## Y10FeNiTe8 (P4/m)
vdW-DF3-opt2 results
remark: doubtful: the cell and its end members may not have kept one structure
energy relative to the composition-weighted average of Y5NiTe4 and Y5FeTe4 in their I4/m forms: 3.044 meV atom⁻¹